First-principles data

When the isolated neutral Be–Sr diatomic system (lowest electronic state found) is calculated with scalar-relativistic r2SCAN, the highest occupied one-electron energy level at an internuclear separation of 0.35 Å is -3.04 eV, the highest occupied one-electron energy level at an internuclear separation of 0.4 Å is -2.90 eV, the highest occupied one-electron energy level at an internuclear separation of 0.45 Å is -2.88 eV, the highest occupied one-electron energy level at an internuclear separation of 0.5 Å is -2.86 eV, the highest occupied one-electron energy level at an internuclear separation of 0.6 Å is -2.68 eV and the highest occupied one-electron energy level at an internuclear separation of 0.7 Å is -3.84 eV. When the isolated neutral Ag–Pb diatomic system (lowest electronic state found) is calculated with scalar-relativistic r2SCAN, the highest occupied one-electron energy level at an internuclear separation of 0.4 Å is -3.20 eV, the highest occupied one-electron energy level at an internuclear separation of 0.45 Å is -5.46 eV, the highest occupied one-electron energy level at an internuclear separation of 0.5 Å is -5.52 eV, the highest occupied one-electron energy level at an internuclear separation of 0.6 Å is -2.43 eV, the highest occupied one-electron energy level at an internuclear separation of 0.7 Å is -3.17 eV and the highest occupied one-electron energy level at an internuclear separation of 0.8 Å is -4.32 eV. We ran scalar-relativistic r2SCAN on an isolated pair of neutral Si and Re atoms (lowest electronic state found) and found that its highest occupied one-electron energy level at an internuclear separation of 0.25 Å is -5.13 eV, its highest occupied one-electron energy level at an internuclear separation of 0.3 Å is -3.55 eV, its highest occupied one-electron energy level at an internuclear separation of 0.35 Å is -3.11 eV, its highest occupied one-electron energy level at an internuclear separation of 0.4 Å is -3.27 eV, its highest occupied one-electron energy level at an internuclear separation of 0.45 Å is -5.15 eV and its highest occupied one-electron energy level at an internuclear separation of 0.5 Å is -4.75 eV. When the isolated neutral Zr–Zr diatomic system (lowest electronic state found) is calculated with scalar-relativistic r2SCAN, the highest occupied one-electron energy level at an internuclear separation of 0.3 Å is -3.96 eV, the highest occupied one-electron energy level at an internuclear separation of 0.4 Å is -1.29 eV, the highest occupied one-electron energy level at an internuclear separation of 0.45 Å is -5.42 eV, the highest occupied one-electron energy level at an internuclear separation of 0.5 Å is -5.93 eV, the highest occupied one-electron energy level at an internuclear separation of 0.6 Å is -5.89 eV and the highest occupied one-electron energy level at an internuclear separation of 0.7 Å is -5.80 eV. When the isolated neutral Co–Cd diatomic system (lowest electronic state found) is calculated with scalar-relativistic r2SCAN, the highest occupied one-electron energy level at an internuclear separation of 0.7 Å is -5.09 eV, the highest occupied one-electron energy level at an internuclear separation of 0.8 Å is -5.03 eV, the highest occupied one-electron energy level at an internuclear separation of 0.9 Å is -4.88 eV, the highest occupied one-electron energy level at an internuclear separation of 1 Å is -4.72 eV, the highest occupied one-electron energy level at an internuclear separation of 1.1 Å is -4.84 eV and the highest occupied one-electron energy level at an internuclear separation of 1.2 Å is -4.09 eV. We ran scalar-relativistic r2SCAN on the isolated neutral As–Te diatomic system (lowest electronic state found) and found that its highest occupied one-electron energy level at an internuclear separation of 0.3 Å is -2.80 eV, its highest occupied one-electron energy level at an internuclear separation of 0.35 Å is -1.43 eV, its highest occupied one-electron energy level at an internuclear separation of 0.45 Å is -2.61 eV, its highest occupied one-electron energy level at an internuclear separation of 0.5 Å is -3.67 eV, its highest occupied one-electron energy level at an internuclear separation of 0.6 Å is -2.92 eV and its highest occupied one-electron energy level at an internuclear separation of 0.7 Å is -2.63 eV. When an isolated pair of neutral B atoms (lowest electronic state found) is calculated with scalar-relativistic r2SCAN, the highest occupied one-electron energy level at an internuclear separation of 0.25 Å is -11.99 eV, the highest occupied one-electron energy level at an internuclear separation of 0.3 Å is -11.88 eV, the highest occupied one-electron energy level at an internuclear separation of 0.35 Å is -11.72 eV, the highest occupied one-electron energy level at an internuclear separation of 0.4 Å is -11.50 eV, the highest occupied one-electron energy level at an internuclear separation of 0.45 Å is -11.12 eV and the highest occupied one-electron energy level at an internuclear separation of 0.5 Å is -10.81 eV. We ran scalar-relativistic r2SCAN on the isolated neutral Sc–Ba diatomic system (lowest electronic state found) and found that its highest occupied one-electron energy level at an internuclear separation of 2 Å is -2.31 eV, its highest occupied one-electron energy level at an internuclear separation of 2.2 Å is -2.40 eV, its highest occupied one-electron energy level at an internuclear separation of 2.4 Å is -2.78 eV and its highest occupied one-electron energy level at an internuclear separation of 2.6 Å is -2.70 eV. When the isolated neutral Rh–Bi diatomic system (lowest electronic state found) is calculated with scalar-relativistic r2SCAN, the highest occupied one-electron energy level at an internuclear separation of 0.4 Å is -5.25 eV, the highest occupied one-electron energy level at an internuclear separation of 0.45 Å is -5.49 eV, the highest occupied one-electron energy level at an internuclear separation of 0.5 Å is -5.14 eV, the highest occupied one-electron energy level at an internuclear separation of 0.6 Å is -3.18 eV, the highest occupied one-electron energy level at an internuclear separation of 0.7 Å is -3.18 eV and the highest occupied one-electron energy level at an internuclear separation of 0.8 Å is -4.17 eV. When the isolated neutral H–W diatomic system (lowest electronic state found) is calculated with scalar-relativistic r2SCAN, the highest occupied one-electron energy level at an internuclear separation of 0.07 Å is -4.77 eV, the highest occupied one-electron energy level at an internuclear separation of 0.1 Å is -4.79 eV, the highest occupied one-electron energy level at an internuclear separation of 0.125 Å is -4.78 eV, the highest occupied one-electron energy level at an internuclear separation of 0.15 Å is -4.75 eV, the highest occupied one-electron energy level at an internuclear separation of 0.2 Å is -4.73 eV and the highest occupied one-electron energy level at an internuclear separation of 0.25 Å is -4.71 eV. We ran scalar-relativistic r2SCAN on the isolated neutral Al–Sn diatomic system (lowest electronic state found) and found that its highest occupied one-electron energy level at an internuclear separation of 0.6 Å is -2.46 eV, its highest occupied one-electron energy level at an internuclear separation of 0.7 Å is -5.08 eV, its highest occupied one-electron energy level at an internuclear separation of 0.8 Å is -7.00 eV, its highest occupied one-electron energy level at an internuclear separation of 0.9 Å is -6.52 eV, its highest occupied one-electron energy level at an internuclear separation of 1 Å is -6.15 eV and its highest occupied one-electron energy level at an internuclear separation of 1.1 Å is -6.10 eV. We ran scalar-relativistic r2SCAN on the isolated neutral Y–Te diatomic system (lowest electronic state found) and found that its highest occupied one-electron energy level at an internuclear separation of 1.4 Å is -3.26 eV, its highest occupied one-electron energy level at an internuclear separation of 1.5 Å is -3.50 eV, its highest occupied one-electron energy level at an internuclear separation of 1.6 Å is -3.29 eV, its highest occupied one-electron energy level at an internuclear separation of 1.8 Å is -3.92 eV, its highest occupied one-electron energy level at an internuclear separation of 2 Å is -3.86 eV and its highest occupied one-electron energy level at an internuclear separation of 2.2 Å is -3.98 eV. We ran scalar-relativistic r2SCAN on the isolated neutral B–Cd diatomic system (lowest electronic state found) and found that its highest occupied one-electron energy level at an internuclear separation of 1.5 Å is -5.00 eV, its highest occupied one-electron energy level at an internuclear separation of 1.6 Å is -4.88 eV, its highest occupied one-electron energy level at an internuclear separation of 1.8 Å is -4.82 eV, its highest occupied one-electron energy level at an internuclear separation of 2 Å is -4.63 eV and its highest occupied one-electron energy level at an internuclear separation of 2.2 Å is -4.47 eV. We ran scalar-relativistic r2SCAN on the isolated neutral F–I diatomic system (lowest electronic state found) and found that its highest occupied one-electron energy level at an internuclear separation of 1.1 Å is -5.40 eV, its highest occupied one-electron energy level at an internuclear separation of 1.2 Å is -5.52 eV, its highest occupied one-electron energy level at an internuclear separation of 1.3 Å is -5.71 eV, its highest occupied one-electron energy level at an internuclear separation of 1.4 Å is -5.94 eV, its highest occupied one-electron energy level at an internuclear separation of 1.5 Å is -6.19 eV and its highest occupied one-electron energy level at an internuclear separation of 1.6 Å is -6.44 eV. When the isolated neutral Cl–Mn diatomic system (lowest electronic state found) is calculated with scalar-relativistic r2SCAN, the highest occupied one-electron energy level at an internuclear separation of 1.8 Å is -4.20 eV and the highest occupied one-electron energy level at an internuclear separation of 2 Å is -4.72 eV. When the isolated neutral Ca–Ag diatomic system (lowest electronic state found) is calculated with scalar-relativistic r2SCAN, the highest occupied one-electron energy level at an internuclear separation of 0.25 Å is -3.76 eV, the highest occupied one-electron energy level at an internuclear separation of 0.3 Å is -5.20 eV, the highest occupied one-electron energy level at an internuclear separation of 0.35 Å is -5.93 eV, the highest occupied one-electron energy level at an internuclear separation of 0.4 Å is -4.02 eV, the highest occupied one-electron energy level at an internuclear separation of 0.45 Å is -1.32 eV and the highest occupied one-electron energy level at an internuclear separation of 0.5 Å is -2.41 eV.